Calculated properties

N2VW (P-3m1, #164)
functional: PBEsol
lowest optical phonon at the zone centre (negative if imaginary): 209.8 cm⁻¹